DFT results

compound & system & functional & remark & shortest B-Rh distance from the solute [Å] & Bader charge of the B solute [e] & Voronoi volume of the B solute [Å³] \\
\hline
B impurity at the coincidence-matched Rh(111)/Ta(110) (bcc) heterointerface & lowest-energy site, 1 solute per 0.75 nm², 6:5 coincidence of surface cells, 19.5° rotation, Ta strained -0.4% and -2.4% & r²SCAN & an idealized interface, with no sites tried inside the Ta & 2.02 & 0.24 & 8.6 \\